{"compound": "Ti2MnCo5B2", "space_group": "P4/mbm", "method": "r2SCAN", "heat of formation [eV per atom]": -0.45}
{"compound": "RhPdB", "space_group": "Fdd2", "method": "r²SCAN+rVV10", "heat of formation [eV per atom]": -0.35}